Computed values

crystal & space group & theory & shear modulus of elasticity [GPa] & Young modulus [GPa] \\
\hline
Hg$_{2}$Ge$_{2}$Sb$_{3}$P & C2, No. 5 & r²SCAN+rVV10 & 25 & 65 \\
K$_{3}$BiO$_{4}$ & P$\bar{1}$, No. 2 & r²SCAN+rVV10 & 18 & 48 \\
YZrGa & I4/mmm, No. 139 & GGA-PBEsol & 40 & 102 \\
Ti$_{16}$NiSi$_{31}$ & C2, No. 5 & r²SCAN & 111 & 266 \\
Ti$_{6}$CN & P$\bar{3}$1c, No. 163 & r²SCAN & 49 & 133 \\
Mn2Fe21B6 & Fm-3m & r²SCAN & 82 & 210 \\
RbAl$_{2}$Ge$_{2}$ & I4/mmm, No. 139 & r²SCAN & 17 & 44 \\
AuAl & Pnma, No. 62 & r²SCAN & 28 & 78 \\